crystal  system  method  remark  result
Mg_In near the a-Al2O3/a-In3GaZn2O8 interface  2.4 Å into the amorphous In3GaZn2O8 from interface 1  r2SCAN  one site in one model; a metastable level in HSE06; the glass itself may hold the carrier; the same calculation in HSE06 missed its lab check  0/-1 trap level above the valence band edge of amorphous In3GaZn2O8 0.30 eV
O vacancy with added N near the amorphous HfO2/amorphous In3GaZn2O8 interface  0.0 Å into the amorphous HfO2 from interface 2  HISS  one site in one model; the glass itself may hold the carrier; includes a wider rearrangement of the stack; the same calculation in HSE06 missed its lab check  +2/-1 trap level above the valence band edge of amorphous In3GaZn2O8 2.65 eV